First-principles data

Calculations on tetragonal AlGaZnS4 in #82 with LDA yield a theoretical band gap of 2.7 eV.